Calculated properties

We ran a collision-limit estimate on r2SCAN-D4//PBE0-D3(BJ) on the gas-phase reaction GaCl2(NHEt) → GaCl2 + NHEt (remark: not checked against measurements) and found that its upper limit of log10 k∞ (k∞ in s⁻¹) at 200 °C is -15.1, its upper limit of log10 k∞ (k∞ in s⁻¹) at 300 °C is -9.1 and its upper limit of log10 k∞ (k∞ in s⁻¹) at 400 °C is -4.9.
When the gas-phase reaction GeH2 → GeH + H is calculated with a collision-limit estimate on PBE0-D3(BJ) (remark: not checked against measurements), the upper limit of log10 k∞ (k∞ in s⁻¹) at 200 °C is -14.8, the upper limit of log10 k∞ (k∞ in s⁻¹) at 300 °C is -9.4 and the upper limit of log10 k∞ (k∞ in s⁻¹) at 400 °C is -5.6.
When the gas-phase reaction Zr(NEt2)(OMe)3 → Zr(OMe)3 + NEt2 is calculated with a collision-limit estimate on r2SCAN-D4//PBE0-D3(BJ) (remark: not checked against measurements), the upper limit of log10 k∞ (k∞ in s⁻¹) at 200 °C is -16.0, the upper limit of log10 k∞ (k∞ in s⁻¹) at 300 °C is -9.7 and the upper limit of log10 k∞ (k∞ in s⁻¹) at 400 °C is -5.2.
When the gas-phase reaction GaMe3(SMe2) → GaMe3 + Me2S is calculated with a collision-limit estimate on ωB97M-V//PBE0-D3(BJ) (remark: not checked against measurements; at the collision or kT/h limit), the upper limit of log10 k∞ (k∞ in s⁻¹) at 400 °C is 13.1.
We ran a collision-limit estimate on ωB97M(2)//PBE0-D3(BJ) on the gas-phase reaction Si(OMe)3(OAc) → Si(OMe)3 + OAc (remark: not checked against measurements) and found that its upper limit of log10 k∞ (k∞ in s⁻¹) at 200 °C is -38.5, its upper limit of log10 k∞ (k∞ in s⁻¹) at 300 °C is -28.3 and its upper limit of log10 k∞ (k∞ in s⁻¹) at 400 °C is -21.2.
We ran a collision-limit estimate on PBE0-D3(BJ) on the gas-phase reaction MoF2 → MoF + F (remark: not checked against measurements) and found that its upper limit of log10 k∞ (k∞ in s⁻¹) at 200 °C is -38.8, its upper limit of log10 k∞ (k∞ in s⁻¹) at 300 °C is -29.3 and its upper limit of log10 k∞ (k∞ in s⁻¹) at 400 °C is -22.5.
We ran a collision-limit estimate on r2SCAN-D4//PBE0-D3(BJ) on the gas-phase reaction La(NHtBu)3 → La(NHtBu)2 + NHtBu (remark: not checked against measurements) and found that its upper limit of log10 k∞ (k∞ in s⁻¹) at 200 °C is -17.6, its upper limit of log10 k∞ (k∞ in s⁻¹) at 300 °C is -10.8 and its upper limit of log10 k∞ (k∞ in s⁻¹) at 400 °C is -6.1.
When the gas-phase reaction VOI3 → VOI2 + I is calculated with a collision-limit estimate on r2SCAN-D4//PBE0-D3(BJ) (remark: not checked against measurements), the upper limit of log10 k∞ (k∞ in s⁻¹) at 200 °C is -7.0, the upper limit of log10 k∞ (k∞ in s⁻¹) at 300 °C is -2.8 and the upper limit of log10 k∞ (k∞ in s⁻¹) at 400 °C is 0.2.
When the gas-phase reaction LaF → La + F is calculated with a collision-limit estimate on r2SCAN-D4//PBE0-D3(BJ) (remark: not checked against measurements; spin-orbit coupling is treated only roughly; a ground state's spin is unsure), the upper limit of log10 k∞ (k∞ in s⁻¹) at 200 °C is -57.2, the upper limit of log10 k∞ (k∞ in s⁻¹) at 300 °C is -44.5 and the upper limit of log10 k∞ (k∞ in s⁻¹) at 400 °C is -35.6.
We ran a collision-limit estimate on PBE0-D3(BJ) on the gas-phase reaction WCl5(NHtBu) → WCl5 + NHtBu (remark: not checked against measurements; spin-orbit coupling is treated only roughly) and found that its upper limit of log10 k∞ (k∞ in s⁻¹) at 200 °C is -2.7, its upper limit of log10 k∞ (k∞ in s⁻¹) at 300 °C is 1.2 and its upper limit of log10 k∞ (k∞ in s⁻¹) at 400 °C is 3.9.
When the gas-phase reaction AsCl2(NCO) → AsCl2 + NCO is calculated with a collision-limit estimate on CCSD(T)//PBE0-D3(BJ) (remark: not checked against measurements), the upper limit of log10 k∞ (k∞ in s⁻¹) at 200 °C is -16.1, the upper limit of log10 k∞ (k∞ in s⁻¹) at 300 °C is -10.1 and the upper limit of log10 k∞ (k∞ in s⁻¹) at 400 °C is -5.8.
When the gas-phase reaction Ta(NtBu)F3 → Ta(NtBu)F2 + F is calculated with a collision-limit estimate on ωB97M-V//PBE0-D3(BJ) (remark: not checked against measurements), the upper limit of log10 k∞ (k∞ in s⁻¹) at 200 °C is -50.1, the upper limit of log10 k∞ (k∞ in s⁻¹) at 300 °C is -38.2 and the upper limit of log10 k∞ (k∞ in s⁻¹) at 400 °C is -29.8.
When the gas-phase reaction AlHMe2 → AlHMe + Me is calculated with a collision-limit estimate on ωB97M-V//PBE0-D3(BJ) (remark: not checked against measurements), the upper limit of log10 k∞ (k∞ in s⁻¹) at 200 °C is -21.3, the upper limit of log10 k∞ (k∞ in s⁻¹) at 300 °C is -14.4 and the upper limit of log10 k∞ (k∞ in s⁻¹) at 400 °C is -9.6.
When the gas-phase reaction [ZnHMe]2 → 2 ZnHMe is calculated with a collision-limit estimate on ωB97M(2)//PBE0-D3(BJ) (remark: not checked against measurements), the upper limit of log10 k∞ (k∞ in s⁻¹) at 200 °C is 12.1 and the upper limit of log10 k∞ (k∞ in s⁻¹) at 300 °C is 13.0.
We ran a collision-limit estimate on ωB97M(2)//PBE0-D3(BJ) on the gas-phase reaction SnCl2(SMe2) → SnCl2 + Me2S (remark: not checked against measurements) and found that its upper limit of log10 k∞ (k∞ in s⁻¹) at 200 °C is 8.9, its upper limit of log10 k∞ (k∞ in s⁻¹) at 300 °C is 10.5 and its upper limit of log10 k∞ (k∞ in s⁻¹) at 400 °C is 11.6.
We ran a collision-limit estimate on r2SCAN-D4//PBE0-D3(BJ) on the gas-phase reaction SnCl3(NiPr2) → SnCl3 + NiPr2 (remark: not checked against measurements) and found that its upper limit of log10 k∞ (k∞ in s⁻¹) at 200 °C is -3.5, its upper limit of log10 k∞ (k∞ in s⁻¹) at 300 °C is 0.6 and its upper limit of log10 k∞ (k∞ in s⁻¹) at 400 °C is 3.5.
When the gas-phase reaction GaCl2(NCO) → GaCl2 + NCO is calculated with a collision-limit estimate on PBE0-D3(BJ) (remark: not checked against measurements), the upper limit of log10 k∞ (k∞ in s⁻¹) at 200 °C is -24.9, the upper limit of log10 k∞ (k∞ in s⁻¹) at 300 °C is -17.3 and the upper limit of log10 k∞ (k∞ in s⁻¹) at 400 °C is -12.0.
We ran a collision-limit estimate on r2SCAN-D4//PBE0-D3(BJ) on the gas-phase reaction ReCp(CO)2(CNMe) → ReCp(CO)(CNMe) + CO (CNMe: methyl isocyanide) (remark: not checked against measurements; a ground state's spin is unsure) and found that its upper limit of log10 k∞ (k∞ in s⁻¹) at 200 °C is -16.8, its upper limit of log10 k∞ (k∞ in s⁻¹) at 300 °C is -10.8 and its upper limit of log10 k∞ (k∞ in s⁻¹) at 400 °C is -6.5.
We ran a collision-limit estimate on CCSD(T)//PBE0-D3(BJ) on the gas-phase reaction AuMe3(vtms) → AuMe3 + SiMe3(vinyl) (vtms: vinyltrimethylsilane) (remark: not checked against measurements) and found that its upper limit of log10 k∞ (k∞ in s⁻¹) at 200 °C is 10.8 and its upper limit of log10 k∞ (k∞ in s⁻¹) at 300 °C is 12.3.
When the gas-phase reaction SbMeCl2 → SbCl2 + Me is calculated with a collision-limit estimate on ωB97M(2)//PBE0-D3(BJ) (remark: not checked against measurements), the upper limit of log10 k∞ (k∞ in s⁻¹) at 200 °C is -10.1, the upper limit of log10 k∞ (k∞ in s⁻¹) at 300 °C is -5.2 and the upper limit of log10 k∞ (k∞ in s⁻¹) at 400 °C is -1.8.
When the gas-phase reaction BH(NMe2)2 → B(NMe2)2 + H is calculated with a collision-limit estimate on r2SCAN-D4//PBE0-D3(BJ) (remark: not checked against measurements), the upper limit of log10 k∞ (k∞ in s⁻¹) at 200 °C is -29.3, the upper limit of log10 k∞ (k∞ in s⁻¹) at 300 °C is -21.2 and the upper limit of log10 k∞ (k∞ in s⁻¹) at 400 °C is -15.5.
We ran a collision-limit estimate on ωB97M-V//PBE0-D3(BJ) on the gas-phase reaction ZrCp2Cl2 → ZrCpCl2 + Cp (remark: not checked against measurements) and found that its upper limit of log10 k∞ (k∞ in s⁻¹) at 200 °C is -19.6, its upper limit of log10 k∞ (k∞ in s⁻¹) at 300 °C is -12.6 and its upper limit of log10 k∞ (k∞ in s⁻¹) at 400 °C is -7.7.
We ran a collision-limit estimate on ωB97M-V//PBE0-D3(BJ) on the gas-phase reaction [Mg(CF3)2]2 → 2 Mg(CF3)2 (remark: not checked against measurements; a species has a lower, rearranged form) and found that its upper limit of log10 k∞ (k∞ in s⁻¹) at 200 °C is -2.1, its upper limit of log10 k∞ (k∞ in s⁻¹) at 300 °C is 1.5 and its upper limit of log10 k∞ (k∞ in s⁻¹) at 400 °C is 4.1.
We ran a collision-limit estimate on r2SCAN-D4//PBE0-D3(BJ) on the gas-phase reaction Y(SiH3)Cl2 → YCl2 + SiH3 (remark: not checked against measurements) and found that its upper limit of log10 k∞ (k∞ in s⁻¹) at 200 °C is -7.6, its upper limit of log10 k∞ (k∞ in s⁻¹) at 300 °C is -3.3 and its upper limit of log10 k∞ (k∞ in s⁻¹) at 400 °C is -0.3.
When the gas-phase reaction Ca(dmae)2 → Ca(dmae) + dmae (dmae: 2-dimethylaminoethoxo) is calculated with a collision-limit estimate on PBE0-D3(BJ) (remark: not checked against measurements), the upper limit of log10 k∞ (k∞ in s⁻¹) at 200 °C is -26.6, the upper limit of log10 k∞ (k∞ in s⁻¹) at 300 °C is -18.3 and the upper limit of log10 k∞ (k∞ in s⁻¹) at 400 °C is -12.5.
We ran a collision-limit estimate on r2SCAN-D4//PBE0-D3(BJ) on the gas-phase reaction ZnMe(StBu) → ZnMe + StBu (remark: not checked against measurements) and found that its upper limit of log10 k∞ (k∞ in s⁻¹) at 200 °C is -18.5, its upper limit of log10 k∞ (k∞ in s⁻¹) at 300 °C is -12.1 and its upper limit of log10 k∞ (k∞ in s⁻¹) at 400 °C is -7.6.
When the gas-phase reaction ZrMe2 → ZrMe + Me is calculated with a collision-limit estimate on PBE0-D3(BJ) (remark: not checked against measurements; a ground state's spin is unsure), the upper limit of log10 k∞ (k∞ in s⁻¹) at 200 °C is -15.6, the upper limit of log10 k∞ (k∞ in s⁻¹) at 300 °C is -9.9 and the upper limit of log10 k∞ (k∞ in s⁻¹) at 400 °C is -5.9.
We ran a collision-limit estimate on ωB97M-V//PBE0-D3(BJ) on the gas-phase reaction ScCl2(NH2) → ScCl2 + NH2 (remark: not checked against measurements) and found that its upper limit of log10 k∞ (k∞ in s⁻¹) at 200 °C is -28.2, its upper limit of log10 k∞ (k∞ in s⁻¹) at 300 °C is -20.2 and its upper limit of log10 k∞ (k∞ in s⁻¹) at 400 °C is -14.6.
When the gas-phase reaction Ag(MeCp) → Ag + MeCp is calculated with a collision-limit estimate on ωB97M-V//PBE0-D3(BJ) (remark: not checked against measurements), the upper limit of log10 k∞ (k∞ in s⁻¹) at 200 °C is 0.9, the upper limit of log10 k∞ (k∞ in s⁻¹) at 300 °C is 3.6 and the upper limit of log10 k∞ (k∞ in s⁻¹) at 400 °C is 5.5.
When the gas-phase reaction GeMe3(OEt) → GeMe2(OEt) + Me is calculated with a collision-limit estimate on ωB97M(2)//PBE0-D3(BJ) (remark: not checked against measurements), the upper limit of log10 k∞ (k∞ in s⁻¹) at 200 °C is -18.8, the upper limit of log10 k∞ (k∞ in s⁻¹) at 300 °C is -12.2 and the upper limit of log10 k∞ (k∞ in s⁻¹) at 400 °C is -7.6.
We ran a collision-limit estimate on PBE0-D3(BJ) on the gas-phase reaction SbH2(SiH3) → SbH2 + SiH3 (remark: not checked against measurements) and found that its upper limit of log10 k∞ (k∞ in s⁻¹) at 200 °C is -9.1, its upper limit of log10 k∞ (k∞ in s⁻¹) at 300 °C is -4.5 and its upper limit of log10 k∞ (k∞ in s⁻¹) at 400 °C is -1.3.
We ran a collision-limit estimate on ωB97M(2)//PBE0-D3(BJ) on the gas-phase reaction Sc(tfac)3 → Sc(tfac)2 + tfac (tfac: trifluoroacetylacetonato) (remark: not checked against measurements; the functionals disagree widely) and found that its upper limit of log10 k∞ (k∞ in s⁻¹) at 200 °C is -33.4, its upper limit of log10 k∞ (k∞ in s⁻¹) at 300 °C is -23.9 and its upper limit of log10 k∞ (k∞ in s⁻¹) at 400 °C is -17.2.